Computed values

When the (110) surface of TiRhCoZn (space group F-43m) (10.4 Å film) is calculated with DFT-r2SCAN, the average nearest-neighbor distance is 2.473 Å, the separation of the film's two opposite outermost atomic planes is 8.800 Å and the minimum interatomic distance is 2.389 Å.